Q: What does DFT-r2SCAN give for orthorhombic Co6ScZr5 [Immm] (no spin)?
A: The average DOS within approximately ±0.4 eV of the Fermi level is 1.024 states/eV per atom.

Q: What does DFT-HSE06 give for tetragonal As2Au4Mg [P42/mnm] (on the lattice of MgAu4P2)?
A: The average DOS within approximately ±0.4 eV of the Fermi level is 0.141 states/eV per atom.

Q: What does optB88-vdW give for cubic Cu6S8SnTe [F-43m]?
A: The average DOS within approximately ±0.4 eV of the Fermi level is 0.557 states/eV per atom.

Q: What does HISS give for monoclinic Al7CoMoRu2 [Cm]?
A: The average DOS within approximately ±0.4 eV of the Fermi level is 0.136 states/eV per atom, the DOS spin polarization near E_F is -5.17 % and the largest on-site spin moment is 1.865 μB.

Q: What does DFT-r2SCAN give for trigonal ordered HfS0.2Se0.8Te [P3m1]?
A: The average DOS within approximately ±0.4 eV of the Fermi level is 0.225 states/eV per atom.

Q: What does DFT-r2SCAN give for cubic BiO3Ru [Pm-3m]?
A: The average DOS within approximately ±0.4 eV of the Fermi level is 0.794 states/eV per atom.

Q: What does DFT-r2SCAN give for tetragonal Mo2NbW5 [P4/mmm]?
A: The average DOS within approximately ±0.4 eV of the Fermi level is 0.416 states/eV per atom and the relative energy vs. I4/mmm ordering is 0.815 meV/atom.

Q: What does SCAN give for In5Zn [Pmma]?
A: The average DOS within approximately ±0.4 eV of the Fermi level is 0.402 states/eV per atom.